DFT results

A magnesium dopant on a carbon site in 3C-SiC (net charge +4, off-centre Mg in the optimised geometry, akin to an interstitial with an adjacent vacancy) was studied in DFT (PBEsol) (remark: from a small supercell, whose images affect the defect strongly), where its Mg–C distance for the 3 nearest C atoms among the neighbors of Mg and of its initial site equals 2.15 angstrom, its spring constant for stretching between magnesium and each of the 3 closest carbon atoms adjacent to it or to its initial position equals 4.5 eV/Å², its Mg–Si distance for the 3 nearest Si atoms among the neighbors of Mg and of its initial site equals 2.37 angstrom, its spring constant for stretching between magnesium and each of the 3 closest silicon atoms adjacent to it or to its initial position equals 8.6 eV/Å², its 4th shortest Mg···Si contact distance among Si atoms adjacent to Mg or to its initial position equals 3.22 angstrom and its Mg–Si stretching force constant for the 4th nearest Si among the neighbors of Mg and of its initial site equals 0.2 eV/Å².